Computed values

| Formula | Case | Theory | Remark | Result |
|---|---|---|---|---|
| a free-standing (001) film of 6 cation layers cut from monoclinic (P21/c) Hf0.5Zr0.5O2 | Hf and Zr in alternate planes, with 3 H2O taken up on each face per 27 Å² cell | r2SCAN+rVV10 | not checked against measurements; some molecules are loosely bound and turn easily; sensitive to the arrangement of H | mean Bader charge of H2O bound to no cations (at the face with the lower vacuum level) -0.01 e; mean bond distance of H₂O attached to 1 cation on the side with the lower vacuum level 2.36 angstrom; mean Bader charge on H₂O coordinated to 1 cation on the lower-vacuum-level side 0.02 e |
| a free-standing (011) film of 4 cation layers cut from polar orthorhombic (Pca21) ZrO2 | polar axis c, with 3 H2O taken up on each face and 1 × (H⁺ taken off on the positive face and H⁺ added on the negative face) per 38 Å² cell | r2SCAN+rVV10 | not checked against measurements | mean Bader charge of H2O bound to no cations (at the polarization's negative face) 0.00 e; average M–H₂O bond length for H₂O attached to 1 metal center at the P− surface 2.28 angstrom; ⟨q_Bader⟩ for H₂O coordinated by 1 cation on the negative polar face 0.01 e |
| isolated slab with 6 metal-atom layers built from bulk P42/nmc HfO₂ in the (001) orientation | hkl in the 3.6 × 3.6 × 5.2 Å cell setting, 4 H₂O/25 Å² adsorbed on each face | r2SCAN+rVV10 | not checked against measurements; the film left that phase as it relaxed, and what it became depends on the search; some molecules are loosely bound and turn easily; sensitive to the arrangement of H | mean Bader charge of H2O bound to no cations (at the face with the lower vacuum level) 0.00 e |